Within r2SCAN, quasi-harmonic to first order, fcc Al is found to have a mean linear thermal expansion coefficient at 300 K from r2SCAN of 17.05 ppm/°C, a mean linear CTE (300–1000 K, r2SCAN) of 18.5 ppm/°C, an average Grüneisen parameter at 300 K (r2SCAN) of 1.94 and a r2SCAN thermal pressure coefficient at 300 K of 4.56 MPa/K. Experiment gives it a linear thermal expansion coefficient of 23.6 10⁻⁶/K (wrought) and a Grüneisen parameter of 2.16 (ambient density, from static thermodynamic data).